DFT results

Compound & System & Theory & Remark & Result \\
\hline
reaction Rh(Me-amd)(CO)2* → Rh(CO)2* + Me-amd* on Al/Rh-terminated RhAl(110) & Me-amd: N,N'-dimethylacetamidinate & optB88-vdW//rev-vdW-DF2 & this method puts whole depositions too far uphill & reaction energy (each species adsorbed separately) -0.72 eV \\
B3-type Al0.75Sc0.25N with Gd at 4.17% cation-site occupancy & stress-free, Al34Sc12Gd2N48 SQS supercell, one configuration & DFT-PBEsol & not checked against measurements & lattice constant a 4.531 Å \\